According to ωB97M-V/SMD//B3LYP-D4, the intermediate in the aqueous cleavage of the Ge-S bond of Ge(OH)3-SGeH3 (a cluster model of sulfur-passivated germanium) by HF2⁻ (3 further explicit waters, etchant at 1 mol/L, associative path; at this point: adduct) has a WBI of the Ge–S bond to the leaving group of 0.90, a q_IAO(central Ge) of 1.52 e, an IAO charge on the leaving S of -0.48 e and a Wiberg bond index of the newly formed Ge–F bond of 0.40.
At the ωB97M-V/SMD//B3LYP-D4 level, the second transition state in the aqueous cleavage of the Ge-S bond of Ge(OH)3-SGeH3 (a cluster model of sulfur-passivated germanium) by HF2⁻ (3 further explicit waters, etchant at 1 mol/L, associative path; at this point: Ge-S breaks) shows a WBI of the Ge–S bond to the leaving group of 0.14, a q_IAO(central Ge) of 1.78 e and an IAO charge on the leaving S of -0.80 e.
At the ωB97M-V/SMD//B3LYP-D4 level, the first intermediate in the aqueous cleavage of the Ge-S bond of Ge(OH)3-SGeH3 (a cluster model of sulfur-passivated germanium) by H2O2 (keeping its O-O bond) (3 further explicit waters, etchant at 1 mol/L, associative path; at this point: adduct) shows a WBI of the Ge–S bond to the leaving group of 0.89, a q_IAO(central Ge) of 1.48 e and an IAO charge on the leaving S of -0.50 e.
At the ωB97M-V/SMD//B3LYP-D4 level, the intermediate in the aqueous cleavage of the Ge-S bond of Ge(OH)3-SGeH3 (a cluster model of sulfur-passivated germanium) by OH⁻ (3 further explicit waters, etchant at 1 mol/L, associative path; at this point: adduct) shows a WBI of the Ge–S bond to the leaving group of 0.81, a q_IAO(central Ge) of 1.50 e and an IAO charge on the leaving S of -0.52 e.
According to ωB97M-V/SMD//B3LYP-D4, the first transition state in the aqueous cleavage of the Ge-S bond of Ge(OH)3-SGeH3 (a cluster model of sulfur-passivated germanium) by HF with H3O⁺ (3 further explicit waters, etchant at 1 mol/L, its parts already together, associative path; at this point: Ge-F forms and H transfer) has a WBI of the Ge–S bond to the leaving group of 0.98, a q_IAO(central Ge) of 1.50 e, an IAO charge on the leaving S of -0.43 e and a Ge-F Wiberg bond order (forming bond) of 0.20.
At the ωB97M-V/SMD//B3LYP-D4 level, the second transition state in the aqueous cleavage of the Ge-S bond of Ge(OH)3-SGeH3 (a cluster model of sulfur-passivated germanium) by acid hydrolysis with H3O⁺ (3 further explicit waters, etchant at 1 mol/L, associative path; at this point: Ge-S breaks and H transfer) shows a WBI of the Ge–S bond to the leaving group of 0.32, a q_IAO(central Ge) of 1.69 e and an IAO charge on the leaving S of -0.22 e.
At the ωB97M-V/SMD//B3LYP-D4 level, the third transition state in the aqueous cleavage of the Ge-S bond of Ge(OH)3-SGeH3 (a cluster model of sulfur-passivated germanium) by H2O2 (keeping its O-O bond) (3 further explicit waters, etchant at 1 mol/L, associative path; at this point: Ge-S breaks) shows a WBI of the Ge–S bond to the leaving group of 0.24, a q_IAO(central Ge) of 1.70 e and an IAO charge on the leaving S of -0.29 e.